DFT-r2SCAN predicts that Si substituting for Al at the coincidence interface of NiAl(110) with N-terminated wurtzite AlN(000-1) (substituting on the most compressed Al site, one solute atom per 0.93 nm², matched at 8:11 surface cells, rotated by 12.4°, AlN strained by 3.7% and -2.7%) (remark: not checked against measurements; an idealized interface, with no sites tried inside the AlN) has an E_seg relative to a substitutional site in bulk NiAl (negative if bound) of -0.03 eV. DFT-r2SCAN predicts that Ru_Al at the Σ5 (210)[001] STGB of CsCl-type NiAl (Al substitutional site, 2.1 Å off the boundary plane, 1 solute/0.73 nm²) (remark: not checked against measurements) has an E_seg relative to a substitutional site in bulk NiAl (negative if bound) of 0.07 eV.